Calculated properties

amorphous HfO2 with 6.7×10¹⁴ OH/cm², reaction Hf(NMe2)4 → HfC8H24N4(H)* (in which the surface's O-H bond parts, with what it took from the surface in brackets; Hf(NMe2)4 = tetrakis(dimethylamido)hafnium) at a full inhibitor layer of hexanethiol (bound by HexSH + OH* → C6H13S* + H2O; 4.2 per nm²), at a gas pressure of 10 Pa, in a 1.19 nm² simulation cell
functional: transition-state theory on rev-vdW-DF2//r2SCAN+rVV10
remark: not checked against measurements; one patch of a glass that a learned potential made; other bonds change too; with estimated vibrations
log10 of the reverse rate constant in s⁻¹ at 250 °C: 0.2